Calculated properties

A-site-ordered spinel Cr4CuInS8, (1 1 0) facet, S-terminated, with CrS and CuInCr2S4 beneath, from the bulk band edges | HSE06 | E_vac − E_CBM 4.46 eV